When one Mo atom on free-standing monolayer 1H-WSe2 with O in place of one Se of the upper face is calculated with rev-vdW-DF2 on r2SCAN+rVV10 geometries (remark: not checked against measurements; assumes that the spin changes freely), the barrier to pass through the sheet from where it lands (from above) is 0.31 eV and the barrier to pass through the sheet from where it lands (from below) is 0.17 eV.
When one molybdenum adatom on unsupported graphene with a 555–777 reconstructed divacancy is calculated with HSE06+rVV10 on r2SCAN+rVV10 geometries (remark: not checked against measurements; the saddle is unconfirmed), the barrier to pass through the sheet from where it lands is 3.76 eV.